{"compound": "tetragonal Au2CuSb", "space_group": "P4/mmm", "system": "with the lattice vectors of Au2CuBi", "method": "DFT (PBEsol)", "remark": "doubtful", "density of states within about 0.2 eV of the Fermi level [states/eV per atom]": 0.306}
{"compound": "trigonal ZrCo2Sb2", "space_group": "P-3m1", "method": "revTPSS", "density of states within about 0.2 eV of the Fermi level [states/eV per atom]": 0.760}
{"compound": "YCrCo6", "space_group": "P4/mmm", "method": "N12", "remark": "doubtful", "density of states within about 0.2 eV of the Fermi level [states/eV per atom]": 1.245, "spin polarisation near the Fermi level [%]": -50.48, "largest spin moment on one atom [μB]": 1.181}
{"compound": "orthorhombic Lu2ZnSi2", "space_group": "Immm", "method": "BLYP", "density of states within about 0.2 eV of the Fermi level [states/eV per atom]": 0.616}
{"compound": "hexagonal TiFeAs", "space_group": "P-62m", "method": "DFT (PBEsol)", "density of states within about 0.2 eV of the Fermi level [states/eV per atom]": 0.849}
{"compound": "tetragonal TiNbSi2As2", "space_group": "P4mm", "method": "revTPSS", "density of states within about 0.2 eV of the Fermi level [states/eV per atom]": 0.310}
{"compound": "ZrMnGaC", "space_group": "P-6m2", "method": "TM", "density of states within about 0.2 eV of the Fermi level [states/eV per atom]": 0.512, "spin polarisation near the Fermi level [%]": -24.73, "largest spin moment on one atom [μB]": 1.582}
{"compound": "monoclinic CuCdAlO3", "space_group": "Cm", "method": "revTPSS", "density of states within about 0.2 eV of the Fermi level [states/eV per atom]": 0.288}